Calculated properties

At the r²SCAN+rVV10 on r²SCAN geometries level, one impact of a neutral 25 eV Ne atom on amorphous SiO2 with 1.4 free OH groups per nm² (impacting along the normal, with in-plane distances of 0.34 Å from O (0.6 Å below the surface top) and 1.46 Å from Si (1.2 Å below the surface top), at 0 K) (remark: not checked against measurements; one trajectory, not a mean; a learned potential made the glass) shows a lasting energy change (of the relaxed slab and whatever left it, at rest, over the untouched slab and the free projectile) of 1.65 eV.

According to r2SCAN meta-GGA, an O atom (bonded to 3 Ga at 1.84 to 1.90 Å) (the lower in coupling of 2 such) in amorphous Ga2O3 (a-Ga2O3) (non-defective cell, melt-quench realization 6) (remark: such values missed their lab check; a learned potential made the glass) has a quadrupole coupling C_Q of ¹⁷O of 4.65 MHz and a field-gradient asymmetry η of 0.10.

According to LAK on r²SCAN geometries, an O atom (bonded to 3 In and 1 Zn; 3.99 Å from the defect) at an O vacancy with one H 2.4 Å away (charge -1; as H on metal; the missing O was bonded to 2 Ga and 1 Zn; the metals nearest to the vacant site are Zn at 1.4 Å, Ga at 1.4 Å, Ga at 2.0 Å, Zn at 3.4 Å and Zn at 3.7 Å) in amorphous InGaZnO4 (cooled at 3 K/ps) (remark: such values missed their lab check; a learned potential made the glass; it may ionize in a larger cell; metals trap two of the electrons, and in HSE06 such forms are almost never as stable as charge +1) has a quadrupole coupling C_Q of ¹⁷O of 1.79 MHz.

At the r²SCAN+rVV10 level, the reaction O-H* + Hf(NMe2)4 → O-Hf(NMe2)3* + HNMe2 (first ligand exchange) on OH/H-terminated GaAs(110), with one OH per surface Ga and one H per surface As (1.35 nm² supercell) (remark: this method missed its lab check on barriers; a barrierless path may exist; a lower path may exist; a more strongly bound state lies off this path) shows an activation barrier (from the adsorbed state) of 0.05 eV.

At the DFT (PBEsol) level, a rutile TiO2 supercell of 16 formula units containing 1 titanium vacancy and 2 W substituting for Ti (most stable configuration found, relaxed to zero stress, Fmm2, undistorted rutile axes a ≤ b, single-domain at 0 K, fixed strain) (remark: the same calculation in r2SCAN+rVV10 missed its lab check; a very soft mode makes the permittivity uncertain along one axis; functionals disagree on whether it's polar; the cell is polar, so this may be a frozen ferroelectric's response; undoped rutile TiO2 comes out much too soft) shows a lowest principal static permittivity of 263, a middle principal static permittivity of 338 and a highest principal static permittivity of 570.

According to HSE06 hybrid DFT, Al substituting for Ga, with F added, near the a-HfO2/a-InGaZnO4 interface (within non-crystalline InGaZnO4, 1.0 Å from interface no. 1) (remark: one site in one model; not checked against measurements) has a binding energy (positive if bound) relative to a free F atom (Fermi level at the CBM of amorphous InGaZnO4) of 2.96 eV.

According to r²SCAN+rVV10, anatase TiO2 with 1 P for Ti and 1 N for O in 16 formula units (lowest arrangement found, stress-free, space group P1) (remark: not checked against measurements) has an effective coordination number of P of 4, a largest displacement of P from its ideal site of 0.48 Å, a largest displacement of O from its ideal site of 0.62 Å and a largest displacement of N from its ideal site of 0.40 Å.

According to r²SCAN+rVV10, a free-standing (101) film of 5 cation layers cut from tetragonal (P42/nmc) Hf0.5Zr0.5O2 (indexed on a 3.6 × 3.6 × 5.2 Å cell, Hf and Zr in alternate planes, with 3 HCl taken up on each face per 45 Å² cell) (remark: not checked against measurements; the bare film is only metastable; it may have no barrier to the lower form; sensitive to the arrangement of H; only metastable) has a change in ionisation energy from the bare film (from the bulk band edge, mean of both faces) of 0.86 eV.

According to ωB97M-V//ωB97X-D3(BJ), gaseous Co(CO)2(NO)(thf) (name: dicarbonyl(nitrosyl)(tetrahydrofuran)cobalt) (remark: spin-contaminated) has a Co 3d share of the extra electron's orbital in the fragmented anion of 87 %, a Co 4s share of the extra electron's orbital in the fragmented anion of 11 % and a root-mean-square radius of the extra electron's orbital in the fragmented anion of 1.0 Å.

According to HSE06 on r²SCAN+rVV10 geometries, Ce-doped antipolar orthorhombic Pbca Hf0.5Zr0.5O2 with 12.5% of the cation sites occupied by Ce (in-plane lattice fixed to the polar phase's (111) plane at -2% biaxial strain, most stable orientation of this phase, one Hf14Zr14Ce4O64 special quasirandom structure) (remark: not checked against measurements) has a calculated band gap (counting any defect levels) of 4.1 eV.

At the RPBE//rev-vdW-DF2 level, the HF(a) → F(a) + H(a) dissociation step on the Ir(100) facet shows an activation barrier from the adsorbed reactant of 0.67 eV and an energy of the transition state relative to the gas-phase reactant of 0.63 eV.

According to rev-vdW-DF2, the reaction SiH2I2* → SiHI2* + H* on Si-terminated IrSi(011) (axes b < a < c) precovered with 2.5 CH2CHCH2 per nm² (1.57 nm² cell) (remark: this method missed its lab check on clean surfaces' barriers; it may split as it lands) has an activation barrier from the adsorbed reactant of 0.28 eV.

At the DFT (PBEsol) level, atomic site-swapping disorder in cubic AlPt in #198 (LRO parameter 0.00, ordered = 1, random = 0) (remark: the lattice partly rebuilt itself on relaxing; a cell changed shape, which a film might not allow; not fully relaxed) shows a density of states at the Fermi level of 0.32 states/(eV atom) and an energy above the perfect crystal of 0.270 eV/atom.

At the PBEsol + spin-orbit coupling + Landauer transport level, the Σ59 (7-13)[11-2] symmetric tilt grain boundary in fcc Au (remark: the same calculation in r2SCAN missed its lab check; a lower structure may exist) shows a specific resistance of 0.289 fΩ m², a mean electron reflection probability of 20.4 % and a Landauer conductance per area of 0.7070 ×10¹⁵ S/m².

According to r²SCAN ΔSCF on r²SCAN+rVV10 geometries, a C atom (in C6H17N2Si; bonded to 3 H and Si) of reacted SiMe2(NMe2)2 (split into C6H17N2Si (on N and Si) and H (on N)) on clean β-Si3N4(0001) surface (adsorbed at an areal density of 0.67/nm²) (remark: its lab check passed, but had no case like this; the surface is metastable, as it has a lower form; other products may be lower) has a core-level C 1s binding energy (from the vacuum level of the adsorbate-free surface, calibrated to one measured line) of 289.95 eV.

At the r2SCAN meta-GGA level, an O atom (bonded to 3 In and 1 Zn; 3.08 Å from the defect) at an O vacancy (charge +2; the missing O was bonded to 3 In and 1 Zn; nearest metals In at 2.0 Å, Zn at 2.2 Å, In at 2.2 Å, In at 2.9 Å and Zn at 3.1 Å) in amorphous mixed oxide of indium, gallium and zinc in the atomic proportions 10:1:1 (remark: not checked against measurements; a learned potential made the glass; includes a lasting rearrangement of the glass; without the cell's charged background, about 0.2 eV higher per unit of positive charge; with the core hole its sign may differ) shows an initial-state O 1s binding-energy shift (relative to its element's mean in the defect-free film) of 0.59 eV and an initial-state O 1s binding-energy shift (relative to the same atom without the defect) of 0.28 eV.

According to HSE06 on r²SCAN geometries, an O atom (bonded to 1 Ga and 3 Zn; 3.04 Å from the defect) at an O vacancy with one H 2.1 Å away (charge -1; as H on metal; the missing O was bonded to 1 Ga and 2 Zn; the metals nearest to the vacant site are Ga at 1.4 Å, Zn at 1.7 Å, Zn at 1.7 Å, Zn at 2.9 Å and Ga at 3.2 Å) in gallium zinc oxide (amorphous, 1 Ga per 5 Zn) (remark: such values missed their lab check; a learned potential made the glass; metals trap two of the electrons, and in HSE06 such forms are almost never as stable as charge +1; the sign means little, as η is near 1) has a quadrupole coupling C_Q of ¹⁷O of -1.31 MHz.

At the r2SCAN meta-GGA level, an In atom (neighbours O at 2.08, 2.21, 2.25, 2.26 and 2.53 Å; nearest metal Zn at 2.81 Å; 1.16 Å from the defect) with the most spin in its sphere at an O vacancy with one H 2.8 Å away (charge 0; as H on metal; the missing O was bonded to 2 In, 1 Ga and 1 Zn; the metals nearest to the vacant site are In at 1.2 Å, Zn at 1.9 Å, Ga at 2.5 Å, In at 3.2 Å and Zn at 3.4 Å) in amorphous mixed oxide of indium, gallium and zinc in the atomic proportions 1:3:6 (remark: a learned potential made the glass; it may ionize in a larger cell; this form is never the stable one in HSE06) shows a net s spin on the atom (in its PAW sphere) of 0.130 electrons, a net p spin on the atom (in its PAW sphere) of 0.061 electrons and a net d spin on the atom (in its PAW sphere) of 0.004 electrons.

At the rev-vdW-DF2 level, the reaction SiH3CH3* → SiH2CH3* + H* on Si-terminated PtSi(011) (axes b < a < c) precovered with 3.8 CH2CHCH2 per nm² (supercell area of 1.58 nm²) (remark: this method missed its lab check on clean surfaces' barriers) shows an activation barrier from the adsorbed reactant of 0.90 eV, a reverse activation barrier from the separately adsorbed products of 1.30 eV, an energy of the transition state relative to the gas-phase reactant of 0.53 eV and an energy of the transition state less that on the clean surface, both relative to the gas of 0.48 eV.

At the r²SCAN-D4//ωB97X-D3(BJ) level, the gas-phase dissociation NbCl4(NEtMe) → NbCl3(NEtMe) + Cl (remark: not checked against measurements) shows a bond dissociation energy at 0 K of 3.23 eV.

At the ωB97X-D3(BJ) level, the gas-phase protolysis MoCp2Cl2 + HCl → MoCpCl3 + CpH (remark: spin-contaminated) shows an activation entropy at 298 K and 1 bar (from separated reactants, singlet path) of -148.0 J/(mol K) and a zero-point contribution to the activation enthalpy (from separated reactants, singlet path) of -8.1 kJ/mol.

According to PBE0-D4//rev-vdW-DF2, solid C8H20Sb2 (SMILES C[CH2][Sb]([CH2]C)[Sb]([CH2]C)[CH2]C) (crystalline molecular solid, P21/c symmetry, primitive-cell Z = 4) (remark: the same calculation in rev-vdW-DF2 missed its lab check on differences between like compounds; the crystal's bond lengths may be wrong, to judge by measurements; the crystal's structure is less sure, from a coarse mesh) has a static sublimation energy (no vibrations) of 102.0 kJ/mol, a sublimation enthalpy at 298 K of 99.7 kJ/mol and a D4 dispersion part of the static sublimation energy of 102.2 kJ/mol.

According to a mean-field microkinetic model on optB88-vdW//rev-vdW-DF2 (worse than guessing on published processes), the thermal MoSi2 ALD cycle MoCl5/purge/SiH3Cl/purge on Si-terminated hex-MoSi2(10-11) (doses: 10 Pa for 2 s then 100 Pa for 10 s, with 5 s purges) (remark: this model missed its lab check; some by-products' volatility is assumed; saturation is unsure, as dense layers rebuild the surface; etching; that may be false, as this functional puts deposition too far uphill; the amount may depend on the film's assumed reach) has a net Mo growth per cycle (300 °C) of -0.51 atoms/nm² and a net Si growth per cycle (300 °C) of -1.0 atoms/nm².

At the r²SCAN on HSE06 geometries level, a complex of F incorporated on the O sublattice and a Mg monovacancy in cubic MgO in #225 (charge +1, spin 1, about Cs symmetry, nucleus: O with 6 Mg at 2.05 to 2.14 Å, 5.91 Å from the atom with the most spin) (remark: HSE06, which gave the structure, may spread the hole too far; in a test radical the isotropic part was over 25% off the all-electron value) shows an isotropic ¹⁷O hyperfine coupling a of -1.85 MHz and an axial ¹⁷O hyperfine coupling b (A∥ = a + 2b) of -3.04 MHz.

According to PBEsol on HSE06 geometries, a Si dangling bond (backed by three O) (charge 0; spin moment 1 μB; 1.2 Å into the amorphous SiO2 from the interface; nearest its centre are Si at 0.0 Å, O at 1.6 Å and O at 1.6 Å) in a stack of (111)Si/SiO2 structure (model no. 2) (remark: atoms' shifts narrowly missed their lab check; one small model of the interface) has an initial-state O 1s binding-energy shift caused by the defect (one atom 3.1 Å from the defect's centre) of 0.04 eV, an initial-state Si 2p binding-energy shift caused by the defect (one atom 3.2 Å from the defect's centre) of 0.02 eV, an initial-state O 1s binding-energy shift caused by the defect (one atom 3.4 Å from the defect's centre) of -0.01 eV, an initial-state O 1s binding-energy shift caused by the defect (one atom 3.5 Å from the defect's centre) of 0.00 eV, an initial-state Si 2p binding-energy shift caused by the defect (one atom 3.6 Å from the defect's centre) of 0.01 eV and an initial-state O 1s binding-energy shift caused by the defect (one atom 3.7 Å from the defect's centre) of 0.01 eV.

At the HISS level, an O vacancy holding one H in amorphous In-Ga-Zn oxide (In:Ga:Zn = 3:1:1) (21 sampled sites that can trap electrons, Fermi level at the conduction band minimum) (remark: a learned potential made the glass; not checked against measurements) shows a share of sites whose stable charge is +1 of 100 %.

According to ωB97M-V/SMD//B3LYP-D4, SiH(GeH3)2–GeH3 + H2O (aqueous Si–Ge cleavage assisted by NH3, SiGe cluster model) (microsolvated by 3 additional H2O, c(etchant) = 1 mol/L, direct path without an adduct) (remark: this method missed its lab check; ωB97M-V's barriers for Ge and SiGe are far above those from measured etch rates) has a gas-phase electronic part of the Gibbs energy barrier at 25 °C of 29.6 kJ/mol, a continuum solvation part of the Gibbs energy barrier at 25 °C of 4.3 kJ/mol, a zero-point part of the Gibbs energy barrier at 25 °C of -6.8 kJ/mol, a thermal enthalpy part of the Gibbs energy barrier at 25 °C of 3.1 kJ/mol and an entropic (-TΔS) part of the Gibbs energy barrier at 25 °C of 49.6 kJ/mol.

According to r²SCAN molecular dynamics, one impact of a neutral 25 eV Ar atom on monoclinic-phase ZrO2(-111) without adsorbates (θ = 0° from the surface normal, impact parameter b = 0.79 Å (O, depth 1.2 Å) and 1.61 Å (Zr, depth 1.2 Å), T_slab = 0 K, depth = 0 at the topmost host atom, negative above) (remark: one trajectory, not a mean) has a gain in potential energy (at 267.1 fs) of 8.28 eV.

At the transition-state theory with Eckart tunneling on ωB97M-V//ωB97X-D3(BJ) level, Hf(CH3O)2(OH)2 + H2O → Hf(CH3O)(OH)3 + CH3OH (gas-phase protonolysis) (remark: this method missed its lab check on rates; overstated, as the saddle lies below the reactants) shows a log10 of the reaction probability per collision (100 °C, high-pressure limit) of -3.9, a log10 of the reaction probability per collision (200 °C, high-pressure limit) of -4.2, a log10 of the reaction probability per collision (300 °C, high-pressure limit) of -4.3 and a log10 of the reaction probability per collision (400 °C, high-pressure limit) of -4.4.

At the ωB97X-D3(BJ) level, gaseous MoO(CH3N(CH3)NH)Cl2 shows a dipole moment of 7.24 D.

At the ωB97X-D3(BJ) level, the transition structure for formation of TaH4Br and SiH3Br via gas-phase ligand exchange of TaH3Br2 with SiH4 (via the spin-singlet route) shows a magnitude of the imaginary frequency of 241 cm-1, a Ta-Si distance (additional bond between the two reactants) of 2.66 Å, a Ta-Si Mayer bond order (additional bond between the two reactants) of 0.42, a Ta-H distance (additional bond between the two reactants) of 2.08 Å, a Ta-H Mayer bond order (additional bond between the two reactants) of 0.21 and a total Hirshfeld charge on the first reactant's atoms of -0.14 e.

According to optB88-vdW on rev-vdW-DF2 geometries, an ordered monolayer of the phosphonic acid C4H11O3P (R-PO(OH)2 → RPO3H* + ½ H2, R = butyl) on unfunctionalized TiC(100) (grafting density 3.57 molecules/nm², 1 per simulation cell) (remark: not checked against measurements) has a reaction energy per molecule (from the uncoated surface and the gas, negative if favourable) of -2.38 eV.